HSE06 predicts that As4 La1 Sc3 Te4 (Pm) has an average bond length from Sc to its 9 closest atoms of 3.018 Å and an average bond length from La to its 9 closest atoms of 3.186 Å.